| formula | space group | system | functional | remark | effective mass of electrons [mₑ] | expt. |
|---|---|---|---|---|---|---|
| Mo₃WS₆Se₂ | Imm2, no. 44 | +5.4% [001]/[100] shear strain | GFN1-xTB (tight binding) | doubtful: it relaxed to a cell whose proportions differ from the given one's by over 8% | 0.85 | - |
| Ag₃GeF₇ | R3m, no. 160 | [112̄0] axis strained uniaxially by -1.5% | PBEsol | - | 0.44 | - |
| CSe₂ | P4₂/mnm, no. 136 | under an applied pressure of 4.5 GPa | HLE17 | - | 0.83 | - |
| C₂₂H₁₄N₂O₂S | C2/c, no. 15 | - | r²SCAN+D3(BJ) | doubtful | 3.76 | - |
| CsSnF3 | R3c | on the lattice of CsPbF3 | LDA | - | 0.91 | - |
| tetragonal WO₃ | P4/nmm, no. 129 | +2.25% [100]/[001] shear strain | r²SCAN | doubtful | 0.27 | unstrained WO3 (P21/c): electron mass 0.9 m_e (298 K, approximate value) |
| Bi₂Zn₃S₂Cl₈ | C2/m, no. 12 | - | r²SCAN+D4 | - | 0.78 | - |
| Zn₃Mg₂S₂Se₃ | Imm2, no. 44 | - | vdW-DF2 | - | 0.16 | - |